DFT results

Q: What does HSE give for Cu3GeO4 [C2/m]?
A: The Young's modulus in HSE06 is 133 GPa, the shear modulus in HSE06 is 50 GPa and the bulk modulus is 131 GPa.

Q: What does r²SCAN give for orthorhombic Mn₂Fe₃Al₃(112) surface [#71]?
A: The surface energy is 1.95 J/m².

Task: estimate the HSE result for SrLa2Re4O12 [R3] (no spin).
Answer: computed band gap 0.00 eV

Q: What does r²SCAN+rVV10 give for orthorhombic ZnAl₂TiS₆ [#74] (NM calculation)?
A: The density is 3.22 g/cm³ and the cohesive energy is 4.53 eV/atom.

Task: estimate the r²SCAN+U+rVV10 result for orthorhombic BiCoGeO₅ [#55] (remark: the magnetic order is undecided).
Answer: magnetic moment 0.38 μB per atom

Q: What does r²SCAN+U give for monoclinic V₂MoO₅ [#9]?
A: The formation energy is -2.30 eV per atom.

Q: What does r²SCAN give for hexagonal LaRh₃B₂ [#191]?
A: The formation energy is -0.72 eV per atom.

Q: What does r²SCAN give for Ba2Ni2PdO5 [I-4m2]?
A: The volume is 15.6 Å³ per atom.

Q: What does HSE give for Sr2LaCu3O6 [Pmma]?
A: The volume is 14.5 Å³ per atom.

Q: What does HSE give for Tl2GeS3 [Cmc21]?
A: The computed band gap is 1.71 eV.
In experiments on Tl2GeS3 (P-1), the band gap is 2.3 eV.

Q: What does GGA-PBEsol give for orthorhombic SrLa₃Ni₂N₄(010) surface [#38]?
A: The surface energy is 0.78 J/m².

Task: estimate the r²SCAN result for monoclinic FeBe₂B₂ [#12].
Answer: largest atomic moment 1.38 μB, magnetisation 0.00 T, size of the spin polarisation at Fermi level 0.00 % and lead of parallel spins over the best other order -33.7 meV per magnetic atom

Task: estimate the r²SCAN result for tetragonal Co₂Ga₃ [#116].
Answer: largest atomic moment 0.77 μB, magnetisation 0.00 T and size of the spin polarisation at Fermi level 12 %

Q: What does r²SCAN+rVV10 give for triclinic GeSeS [#2]?
A: The magnetic moment is 0.00 μB per atom.

Q: What does r²SCAN give for trigonal CuGe₃ [#164]?
A: The formation energy is 0.02 eV per atom.

Task: estimate the r²SCAN result for orthorhombic Mo₃Ni₂Si₃(130) surface [#63] (NM calculation).
Answer: work function 4.72 eV

Q: What does r²SCAN+rVV10 give for monoclinic BiRh₃S₆ [#12]?
A: The volume is 20.3 Å³ per atom.

Q: What does PBEsol+DMFT at 600 K with a fixed double counting give for tetragonal LiNi₂Pd₉Te₂ [#123] (double counting: fixed, bands: pbesol, kelvin: 600)?
A: The magnetic ions' share of the states at the poorer edge of the gap by DMFT, taken as 0 if there is no gap or a wide band sets it is 0.00 %.

Q: What does r²SCAN+U give for FeF3 [P42/mnm]?
A: The magnetic moment is 0.00 μB per atom.

Q: What does r²SCAN+rVV10 give for monoclinic LaYIrO₅ [#4]?
A: The volume is 12.3 Å³ per atom.

Task: estimate the r²SCAN result for monoclinic Sr₂MoOS₃ [#4].
Answer: largest atomic moment 1.30 μB and magnetisation 0.00 T

Q: What does r²SCAN give for the (210) surface of Ba4Be3Si20 [Pm-3n]?
A: The surface energy is 0.97 J/m².

Task: estimate the r²SCAN+rVV10 result for monoclinic Cu₂SnO₅ [#15].
Answer: computed band gap 0.68 eV

Q: What does r²SCAN+rVV10 give for tetragonal Zn₁₁Sn₃Ge₄Sb₂Te₁₀(103) surface [#119]?
A: The surface energy is 0.61 J/m².

Q: What does r²SCAN+rVV10 give for tetragonal BiPtAlSe₄ [#129]?
A: The formation energy is -0.31 eV per atom.

Q: What does r²SCAN+U give for BaCuO2 [P6/mmm]?
A: The gain of the lowest order found, collinear or not, over the try's own is 6.3 meV per magnetic atom, the gain of a non-collinear order with the crystal held is 7.6 meV per magnetic atom, the angle between the nearest spins that lie on no one line is 120 °, the gain of a non-collinear order over the lowest collinear one is 6.3 meV per magnetic atom, the gain of a non-coplanar order over the lowest flat or collinear one is 0.0 meV per magnetic atom and the lead of the lowest order, collinear or not, over parallel spins is 104 meV per magnetic atom.

Task: estimate the r²SCAN result for triclinic GaSb₃O₆ [#2].
Answer: volume 16.6 Å³ per atom

Task: estimate the r²SCAN result for rhombohedral RBBF [#155].
Answer: magnetic moment 0.00 μB per atom

Task: estimate the PBEsol+DMFT at 600 K with a fixed double counting result for tetragonal ZrTiCr₂Ge₂ [#129].
Answer: magnetic ions' share of the states at the poorer edge of the gap by DMFT, taken as 0 if there is no gap or a wide band sets it 0.00 %

Q: What does r²SCAN+rVV10 give for trigonal Co₂Zn(011̄2) surface [#164]?
A: The work function is 4.74 eV.

Q: What does PBEsol+DMFT at 600 K with a fixed double counting, paramagnetic give for orthorhombic MnAs₂ [#58] (double counting: fixed, bands: pbesol, kelvin: 600)?
A: The paramagnet's gap by DMFT is 0.0 eV, the lasting local moment by DMFT is 2.90 μB and the largest instantaneous local moment along one axis by DMFT is 3.17 μB.

Q: What does r²SCAN+U give for monoclinic Cu₃NiSi₄O₁₂ [#10]?
A: The bulk modulus is 47 GPa.